Calculated properties

In2NSb in R3m, on the lattice of In2NAs by DFT (LDA) => mean density of states in a window of roughly ±0.2 eV centred on E_F 0.311 states/eV per atom, mean Fermi velocity ⟨v_F⟩ 4.586 10⁵ m/s